Within PBEsol, TiMnCo4Si2 (P4/nmm) is found to have a density of 7.369 g/cm³, a mean distance to the nearest neighbour of 2.425 Å, a lattice constant a of 3.984 Å, a lattice constant c of 11.21 Å and a mean distance from the Si site to its first shell of neighbours of 2.537 Å.
SnSi2O6 (C222, No. 21) (biaxial ε_∥ = +1.2%, (001) plane) was studied in mBJ, where its computed smallest direct gap equals 5.773 eV.
Ag5Al4 intermetallic (P-1, No. 2) was studied in r2SCAN, where its density of states within about 0.2 eV of the Fermi level equals 0.199 states/eV per atom.
Gd6As2P3Te (C2/m) was studied in MACE-MPA-0 (machine-learned potential), where its shear modulus (Hill average) equals 50.95 GPa, its Young's modulus (Hill average) equals 124.8 GPa, its Poisson's ratio (Hill average) equals 0.225, its longitudinal speed of sound in a polycrystal equals 4.470 km/s, its transverse speed of sound in a polycrystal equals 2.664 km/s and its elastic Debye temperature equals 299.0 K.
Within PBEsol, Pb3ZnSTe3 (R3m, No. 160) is found to have a density of 6.496 g/cm³, a mean distance to the nearest neighbour of 2.639 Å, a lattice constant a of 8.604 Å, a lattice constant c of 13.18 Å and a mean distance from the Pb site to its 4 nearest neighbours of 3.045 Å.
Within HSEsol, C4H8N10O8 (P-1, No. 2) (at 6 gigapascals) is found to have a computed smallest direct gap of 3.666 eV and a hole mass (harmonic mean over directions) of 2.857 m_e.
Within r2SCAN, Cd5S3SeTe (R3m, No. 160) (at 4 gigapascals) is found to have a lattice constant a of 3.904 Å, a lattice constant c of 48.36 Å, a density of 6.750 g/cm³, a mean distance to the nearest neighbour of 2.743 Å, a shortest distance from Cd to its first shell of neighbours of 2.701 Å and a longest distance from Cd to its first shell of neighbours of 2.947 Å.
Ba2FeTaO6 (barium iron tantalate) (P4/mmm, No. 123) (biaxial ε_∥ = +1.6%, (001) plane) was studied in GAM (remark: not the ground state), where its density of states within about 0.2 eV of the Fermi level equals 0.174 states/eV per atom, its spin polarisation near the Fermi level equals -71.07 %, its largest spin moment on one atom equals 3.887 μB, its energy relative to the unstrained cell equals 5.025 meV/atom and its mean in-plane stress, positive in tension equals 3.731 GPa.